Computed values

| compound | symmetry | measured | theory | result |
|---|---|---|---|---|
| BeAl2O4 | Fd-3m | BeAl2O4 (orthorhombic, Pnma): density 3.65 g/cm³ (298 K) | DFT (r2SCAN) | mass density 3.71 g/cc; energy relative to competing phases 54 meV/atom; cohesive energy 6.37 eV atom⁻¹ |
| AgCuB2Se4 | P2221 | - | hybrid DFT (HSE06) | calculated direct gap E_g^dir 2.47 eV |